Computed values

| Crystal | Symmetry | System | Theory | Remark | Result |
|---|---|---|---|---|---|
| Zn2SSe | P-4m2 | pressure: 1.5 GPa | PBEsol | without LO-TO splitting | top zone-centre optical mode 323 1/cm |
| MnRu2Al | R-3m | - | PBEsol+SOC | - | theoretical bandgap 0.0 eV |